We ran r2SCAN on Ti on Hf's site near the interface of monoclinic HfO2(001) on amorphous SiO2 (0.8 Å into monoclinic HfO2 from interface 2, site bonded to 7 O) (remark: one site in one model; the same calculation in HSE06 missed its lab check) and found that its transition level above valence band of monoclinic HfO2 (0/-1) is 4.09 eV.